Simulation summary

r2SCAN and r2SCAN+rVV10 gives triclinic MgGa2Te3Se (P1) (remark: signs depend on the cell's orientation) a Pockels tensor component r42 of 0.95 pm/V, a Pockels tensor component r53 of 0.85 pm/V, a Pockels tensor component r11 of 0.77 pm/V, a Pockels tensor component r31 of 0.74 pm/V, a Pockels tensor component r22 of 0.73 pm/V and a Pockels tensor component r43 of 0.66 pm/V.
r2SCAN+SOC predicts that electron transport in triclinic TeSO5 (P-1) (remark: The electrons are so heavy that they may hop rather than move in bands, which the calculation assumes) has a Seebeck coefficient at 600 K and a carrier concentration of 1e+18 cm⁻³ of -722 μV/K, a Seebeck coefficient at 600 K and a carrier concentration of 1e+19 cm⁻³ of -523 μV/K, a Seebeck coefficient at 600 K and a carrier concentration of 1e+20 cm⁻³ of -324 μV/K and a Seebeck coefficient at 600 K and a carrier concentration of 1e+21 cm⁻³ of -119 μV/K.
r2SCAN+rVV10 predicts that orthorhombic Al2Se3 (Imm2) (300 K) has a median phonon MFP for thermal transport of 50 nm, a median group velocity of heat-carrying phonons of 2.2 km/s and a thermal-conductivity-weighted median phonon lifetime of 22 ps.
DFT (r2SCAN) gives tetragonal Tl4CdV5O15Cl (P4) a frequency of the highest polar LO mode of 1055 cm^-1.